Compound & Space group & System & Theory & Remark & Result \\
\hline
MgCo$_{2}$S$_{4}$ & Fd$\bar{3}$m & at T = 300 K & r²SCAN & - & upper cut-off frequency enclosing 50% of the integrated spectral thermal conductivity κ(ω) for 100 nm grains 103 cm-1; upper cut-off frequency enclosing 90% of the integrated spectral thermal conductivity κ(ω) for 100 nm grains 260 cm-1 \\
YSeS & Immm & free holes & HSE06 + spin-orbit coupling & - & S at carrier concentration 1e+18 cm⁻³ and T = 300 K 581 μV/K; S at carrier concentration 1e+19 cm⁻³ and T = 300 K 384 μV/K; S at carrier concentration 1e+20 cm⁻³ and T = 300 K 203 μV/K; S at carrier concentration 1e+21 cm⁻³ and T = 300 K 59 μV/K \\
KZn(CO3)F & P-6c2 & - & r²SCAN & signs depend on the cell's orientation & d22 coefficient for second-harmonic generation 0.99 pm/V \\
Cd$_{2}$Mn$_{3}$O$_{8}$ & C2/m & - & r²SCAN+U & - & ΔE$_{f}$ -1.76 eV per atom \\
AgCrSnS4 & Imma & - & r²SCAN & - & r.m.s. amplitude of vibration of silver parallel to the a axis at 298 K 0.131 Å; rms displacement u$_{rms}$ of Ag along [010] at T = 298 K 0.109 Å; u$_{rms}$,∥c(Ag, 298 K) 0.119 Å; r.m.s. amplitude of vibration of chromium parallel to the a axis at 298 K 0.080 Å; rms displacement u$_{rms}$ of Cr along [010] at T = 298 K 0.082 Å; u$_{rms}$,∥c(Cr, 298 K) 0.081 Å \\
LaMg2Ni & Cmcm & - & r²SCAN & - & electrical resistivity along the a axis at 300 K 36 μΩ cm; resistivity ρ$_{b}$ at T = 300 K 110 μΩ cm; c-axis resistivity at 300 K 56 μΩ cm \\
ordered Mg$_{0.9375}$Zn$_{0.0625}$O & P4/mmm & at T = 600 K & r²SCAN & - & lattice heat conductivity 13 W/(m·K); phonon thermal conductivity of the isotopically pure crystal 13 W/(m·K); polycrystalline lattice thermal conductivity (100 nm grain size) 8.7 W/(m·K); thermal diffusivity due to phonons 3.1 mm²/s; ρc_v 4.11 MJ/(m³ K); heat-capacity-weighted anharmonic linewidth-to-frequency ratio in percent 2.3 \\
HgAl2S4 & I-4 & at 300 K & r²SCAN & - & upper cut-off frequency enclosing 50% of the integrated spectral thermal conductivity κ(ω) for 100 nm grains 87 cm-1; upper cut-off frequency enclosing 90% of the integrated spectral thermal conductivity κ(ω) for 100 nm grains 161 cm-1 \\
Cs2CeCl6 & P-3m1 & electrons & HSE06 + spin-orbit coupling & The electrons are so heavy that they may hop rather than move in bands, which the calculation assumes & S at carrier concentration 1e+18 cm⁻³ and T = 300 K -865 μV/K; S at carrier concentration 1e+19 cm⁻³ and T = 300 K -666 μV/K; S at carrier concentration 1e+20 cm⁻³ and T = 300 K -468 μV/K; S at carrier concentration 1e+21 cm⁻³ and T = 300 K -266 μV/K \\
K$_{2}$NaGaAs$_{2}$ & Ibam & - & HSE06 + spin-orbit coupling & - & intrinsic carrier concentration at 900 K 3.4e+15 cm⁻³ \\
BaCu(TeO$_{3}$)$_{2}$ & C2/c & - & r²SCAN & - & phonon free energy F$_{ph}$(50 K) 57 meV atom⁻¹; phonon free energy F$_{ph}$(100 K) 53 meV atom⁻¹; phonon free energy F$_{ph}$(200 K) 38 meV atom⁻¹; phonon free energy F$_{ph}$(298 K) 14 meV atom⁻¹; phonon free energy F$_{ph}$(600 K) -96 meV atom⁻¹; phonon free energy F$_{ph}$(1000 K) -298 meV atom⁻¹ \\
Sr$_{3}$Ga$_{2}$As$_{4}$ & C2/c & - & r²SCAN+rVV10 and r²SCAN & - & mean longitudinal optical phonon energy 23 meV \\
CuMgInTe3 & Cm & at 300 K & r²SCAN+rVV10 & - & lattice heat conductivity 6.2 W/(m·K); phonon thermal conductivity of the isotopically pure crystal 6.3 W/(m·K); polycrystalline lattice thermal conductivity (100 nm grain size) 3.0 W/(m·K); thermal diffusivity due to phonons 4.8 mm²/s; ρc_v 1.28 MJ/(m³ K); heat-capacity-weighted anharmonic linewidth-to-frequency ratio in percent 1.4 \\
Ba$_{5}$AuI$_{5}$ & C2/m & - & r²SCAN+rVV10 & without LO-TO splitting & highest Γ-point phonon frequency 105 cm-1 \\
AgZnCr$_{4}$Se$_{8}$ & F$\bar{4}$3m & at T = 600 K & r²SCAN & - & median phonon MFP for thermal transport 56 nm; median v$_{g}$ of heat-carrying phonons 2.0 km s⁻¹; thermal-conductivity-weighted median phonon lifetime 18 ps \\
Sr2CdZnO2S2 & P3m1 & at 300 K & r²SCAN & - & upper cut-off frequency enclosing 50% of the integrated spectral thermal conductivity κ(ω) for 100 nm grains 73 cm-1; upper cut-off frequency enclosing 90% of the integrated spectral thermal conductivity κ(ω) for 100 nm grains 179 cm-1 \\